Calculated properties

Crystal  Symmetry  Case  Functional  Remark  k$_L$ (T = 300 K, boundary scattering length 20 nm) [W/m-K]  k$_L$ (T = 300 K, boundary scattering length 100 nm) [W/m-K]  k$_L$ (T = 300 K, boundary scattering length 1000 nm) [W/m-K]
4H-SiC  P6$_3$mc  W-on-C substitution (W$_\text{C}$), 4H, C h-site, q = 0, off-site relaxed W, akin to an interstitial plus adjacent vacancy, n$_{def}$ = 1 × 10^20 cm^-3, directional average  PBEsol (partly with r²SCAN force constants) + T-matrix and Boltzmann transport  the same calculation in r2SCAN missed its lab check; from a small supercell, whose images affect the defect strongly  19.9  34.5  48.5